amorphous InGaZnO4 cooled from the melt at 270 K/ps, O atom (of a hydroxyl; neighbours Ga at 2.02 Å (which has 5 O), Zn at 2.07 Å (5 O), In at 2.23 Å (5 O); H at 0.974 Å; 0.97 Å from the defect) at interstitial H (charge +1; as a hydroxyl; nearest metals Zn at 2.6 Å, Ga at 2.7 Å, In at 2.7 Å, Zn at 2.7 Å and Zn at 2.8 Å), broadening = 1 eV, energy calibrated to expt. ZnO peak by r2SCAN with half a core hole (remark: not checked against measurements; a learned potential made the glass) → peak cross-section of the O K-edge absorption (1st of 2 peaks) 1.52 Mb, peak cross-section of the O K-edge absorption (2nd of 2 peaks) 0.50 Mb